Computed values

According to DFT-PBEsol, diffusion of the N self-interstitial along the (11-22) twin boundary in WC-type TaN (remark: not checked against measurements) has a segregation energy from the same defect in bulk TaN (negative if bound) of -5.30 eV.